Calculated properties

La-doped wurtzite GaN with La on 8.33% of cation sites (biaxially strained (+2%) (0001) film, single Ga44La4N48 SQS, coherent polarization reversal through the layered hexagonal phase) was studied in r²SCAN+rVV10, where its volume per cation site (at the transition state) equals 23.83 Å³, its c/a ratio (at the transition state) equals 1.513 and its computed band gap (at the transition state) equals 1.89 eV.
Within r²SCAN+rVV10, B-doped wurtzite GaN with B on 16.7% of cation sites ((0001) layer, 0% biaxial strain, one quasi-random Ga40B8N48 structure, lowest polarization-inversion path found with no constraint on the path, 48 formula units) is found to have a volume per cation site (at the transition state) of 21.12 Å³, a c/a ratio (at the transition state) of 1.685 and a computed band gap (at the transition state) of 2.68 eV.
wurtzite GaN with 18.8% Be on the cation sublattice compensated by V_N on 6.25% of N sites (zero pressure, one Ga39Be9N45 SQS) was studied in r²SCAN+rVV10, where its volume per cation site equals 21.76 Å³, its c/a ratio equals 1.624 and its mean internal parameter u equals 0.3783.
zinc-blende Al0.67Sc0.33N co-doped with 4.17% Be on the cation sublattice and 4.17% O on the anion sublattice (zero pressure, one Al30Sc16Be2N46O2 SQS) was studied in r²SCAN+rVV10, where its volume per cation site equals 23.07 Å³.
polar orthorhombic (Pca21) ZrO2 ((001)-oriented layer strained biaxially by +2%, whole-crystal polarization flip where former spacer layers turn polar and former polar layers turn into spacers) was studied in r²SCAN+rVV10, where its volume per cation site (at the transition state) equals 34.99 Å³ and its computed band gap (at the transition state) equals 4.68 eV.
Within r²SCAN+rVV10, polar orthorhombic (Pca21) Hf0.5Zr0.5O2 with Mg on 3.12% of the cation sites and compensating vacancies on 1.56% of the O sites ((001) film with εxx = εyy = -2% in the film plane, one Zr16Hf15MgO63 SQS supercell, all polar units switched together via the tetragonal phase) is found to have a volume per cation site (at the transition state) of 32.54 Å³ and a computed band gap (at the transition state) of 4.46 eV.
polar orthorhombic (Pca21) Hf0.5Zr0.5O2 with La on 6.25% of the cation sites and compensating vacancies on 1.56% of the O sites ((001) layer, +2% biaxial strain, one quasi-random Hf15Zr15La2O63 structure, lowest polarization-inversion path found with no constraint on the path, 32 formula units) was studied in r²SCAN+rVV10, where its volume per cation site (at the transition state) equals 35.39 Å³ and its computed band gap (at the transition state) equals 3.93 eV.
Within r²SCAN+rVV10, polar orthorhombic (Pca21) Hf0.5Zr0.5O2 with Cd on 3.12% of the cation sites and compensating vacancies on 1.56% of the O sites (stress-free, one Zr16Hf15CdO63 SQS, homogeneous ferroelectric reversal along the tetragonal-mediated path) is found to have a volume per cation site (at the transition state) of 33.64 Å³ and a computed band gap (at the transition state) of 4.01 eV.
Fe-doped wurtzite AlN with Fe on 4.17% of cation sites (zero pressure, one Al46Fe2N48 SQS) was studied in r²SCAN+rVV10, where its volume per cation site equals 20.85 Å³, its c/a ratio equals 1.602, its mean internal parameter u equals 0.3816 and its net spin moment of the cell (from a start with parallel spins) equals 10 μB.
zinc-blende Al0.67Sc0.33N co-doped with 2.08% Be on the cation sublattice and 2.08% O on the anion sublattice (zero pressure, one Al31Sc16BeN47O SQS) was studied in r²SCAN+rVV10, where its volume per cation site equals 23.17 Å³.
Within r²SCAN+rVV10, Fe-doped Pbcn HfO2 (12.5 cat.% Fe) with compensating O vacancies on 3.12% of O sites (zero pressure, one Hf28Fe4O62 SQS) is found to have a volume per cation site of 35.62 Å³ and a net spin moment of the cell (from a start with parallel spins) of 20 μB.
Within r²SCAN+rVV10, wurtzite ZnO co-doped with Li (4.17% of cation sites) and Ga (4.17% of cation sites) (zero pressure, one Zn44Li2Ga2O48 SQS) is found to have a volume per cation site of 23.26 Å³, a c/a ratio of 1.609 and a mean internal parameter u of 0.3800.
charge-compensated Al-doped tetragonal HfO2 (P42/nmc) with Al on 12.5% of cation sites and vacancies on 3.12% of O sites (polar-phase (001) in-plane lattice, ε∥ = 0%, this phase in its lowest-energy epitaxial orientation, single quasirandom Hf28Al4O62 supercell) was studied in r²SCAN+rVV10 (remark: the tetragonal cell is distorted, and is tetragonal only on average), where its volume per cation site equals 32.74 Å³ and its mean in-plane stress (positive if tensile) equals -1.5 GPa.
polar orthorhombic (Pca21) ZrO2 with Ti on 12.5% of the cation sites (stress-free, one quasi-random Zr28Ti4O64 cell, uniform polarization reversal with the polar and spacer layers swapping roles) was studied in r²SCAN+rVV10 (remark: the band's highest image may be no saddle; another path to the same state is lower), where its volume per cation site (at the transition state) equals 35.77 Å³ and its computed band gap (at the transition state) equals 3.75 eV.
Within r²SCAN+rVV10, layered hexagonal (held flat) GaN with Ca on 25% of the cation sites and Zr on 25% of the cation sites (stress-free, one quasi-random Ga24Ca12Zr12N48 cell) is found to have a volume per cation site of 26.51 Å³ and a c/a ratio of 1.304.
B-doped wurtzite Al0.75Sc0.25N with B on 8.33% of cation sites (biaxially strained (+3%) (0001) film, single Al32Sc12B4N48 SQS, coherent polarization reversal through the layered hexagonal phase) was studied in r²SCAN+rVV10, where its volume per cation site (at the transition state) equals 20.81 Å³, its c/a ratio (at the transition state) equals 1.334 and its computed band gap (at the transition state) equals 1.96 eV.